ruthenium (0001) surface, bare before adsorption, with 7.9 × 10¹⁴ O atoms/cm² adsorbed, reaction O(g) → O(surface), periodic surface cell, 0.76 nm² in area by RPBE//r2SCAN+rVV10 (remark: r2SCAN+rVV10 missed its lab check) → mean differential reaction energy over the range from zero to this coverage -5.18 eV
Si(111):H with one H on every top-layer Si atom, plus 5.2 adsorbed H per nm², reaction 1/2 H2(g) → H(surface), periodic surface cell, 1.15 nm² in area by r2SCAN+rVV10 (remark: this method missed its lab check on metals; a rebuilt layer, which a real surface needn't reach) → mean differential reaction energy over the range from zero to this coverage 0.09 eV, mean reaction energy between 3.5 nm⁻² and this coverage -0.23 eV
copper (111) surface, bare before adsorption, with 18.2 × 10¹⁴ Cl atoms/cm² adsorbed, reaction Cl(g) → Cl(surface), periodic surface cell, 0.66 nm² in area by r2SCAN+rVV10 (remark: this method missed its lab check; a rebuilt layer, which a real surface needn't reach; r2SCAN+rVV10's magnetism here may be an artefact) → mean differential reaction energy over the range from zero to this coverage -2.84 eV
AlN(10-10), with one NH2 on each top Al and one H on each top N, after adsorbing 1.1 HCl per nm², reaction HCl(g) → HCl(surface, split or whole), periodic surface cell, 0.93 nm² in area by rev-vdW-DF2//r2SCAN+rVV10 (remark: not checked against measurements) → mean differential reaction energy over the range from zero to this coverage -1.48 eV
rearranged fluorinated (110)-oriented rutile TiO2 surface with terminal and bridging F species, after adsorption of 5.2 × 10¹⁴ HF molecules/cm², reaction HF(g) → HF(surface, split or whole), periodic surface cell, 1.15 nm² in area by rev-vdW-DF2//r2SCAN+rVV10 (remark: not checked against measurements; a rebuilt layer, which a real surface needn't reach; sensitive to the slab's thickness) → mean differential reaction energy over the range from zero to this coverage -0.86 eV, mean reaction energy between 3.5 nm⁻² and this coverage -0.92 eV
molybdenum (100) surface, bare before adsorption, with 1.3 × 10¹⁴ S atoms/cm² adsorbed, reaction H2S(g) → S(surface) + H2(g), periodic surface cell, 0.79 nm² in area by RPBE//r2SCAN+rVV10 (remark: r2SCAN+rVV10 missed its lab check; a rebuilt layer, which a real surface needn't reach; r2SCAN+rVV10's magnetism here may be an artefact) → mean differential reaction energy over the range from zero to this coverage -2.90 eV
α-cristobalite SiO2(101) with 4.9 single silanols per nm², in which 4.9 OH per nm² have been replaced by Cl, reaction OH(surface) + HCl(g) → Cl(surface) + H2O(g), periodic surface cell, 1.63 nm² in area by HSE06//r2SCAN+rVV10 (remark: not checked against measurements) → mean differential reaction energy over the range from zero to this coverage 0.19 eV, mean reaction energy between 3.7 nm⁻² and this coverage 0.21 eV
nickel (111) surface, bare before adsorption, with 4.8 × 10¹⁴ Cl atoms/cm² adsorbed, reaction HCl(g) → Cl(surface) + 1/2 H2(g), periodic surface cell, 0.62 nm² in area by RPBE//r2SCAN+rVV10 (remark: r2SCAN+rVV10 missed its lab check; its electronic state is in doubt) → mean differential reaction energy over the range from zero to this coverage -0.79 eV
2D MoS2 (one monolayer thick) after uptake of 8.6 Cl atoms per nm², reaction HCl(g) → Cl(surface) + 1/2 H2(g), periodic surface cell, 1.40 nm² in area by RPBE//r2SCAN+rVV10 (remark: not checked against measurements; a rebuilt layer, which a real surface needn't reach) → mean differential reaction energy over the range from zero to this coverage 1.27 eV
iridium (111) surface, bare before adsorption, with 5.2 × 10¹⁴ Br atoms/cm² adsorbed, reaction HBr(g) → Br(surface) + 1/2 H2(g), periodic surface cell, 0.76 nm² in area by rev-vdW-DF2//r2SCAN+rVV10 (remark: r2SCAN+rVV10 missed its lab check) → mean differential reaction energy over the range from zero to this coverage -1.26 eV
4H-SiC(0001), with one H on each top Si atom, after adsorbing 2.0 H per nm², reaction H(g) → H(surface), periodic surface cell, 0.98 nm² in area by rev-vdW-DF2//r2SCAN+rVV10 (remark: r2SCAN+rVV10 missed its lab check on metals; a rebuilt layer, which a real surface needn't reach; on the hexagonally stacked one of this polytype's two terraces) → mean differential reaction energy over the range from zero to this coverage -1.76 eV
initially bare Al(110), after adsorbing 2.2 I per nm², reaction 1/2 I2(g) → I(surface), 0.90 nm² cell by r2SCAN+rVV10 (remark: this method missed its lab check) → mean differential reaction energy over the range from zero to this coverage -1.77 eV, mean reaction energy between 1.1 nm⁻² and this coverage -1.80 eV